Computed values

1. Ni3CdN in Pm-3m: r²SCAN+rVV10 calculated energy gap 0.0 eV
2. CuCs₂Sb in #84: HSE06 calculated energy gap 1.8 eV
3. NaLiAl2Se4 in Amm2: HSEsol calculated energy gap 2.3 eV
4. alpha-PbF₂ in #62: HSE06 calculated energy gap 5.7 eV; vs experiment: PbF2 (cubic, Fm-3m): band gap 5.0 eV
5. CuRb₂Cl₄ in #64: r2SCAN calculated energy gap 0.8 eV
6. FeBr₂F in #131: r²SCAN+rVV10 calculated energy gap 1.1 eV
7. RhNaS₂ in #166: HSE06 calculated energy gap 2.1 eV
8. Mg2HgF6 in Pbcn: HSE06 calculated energy gap 4.7 eV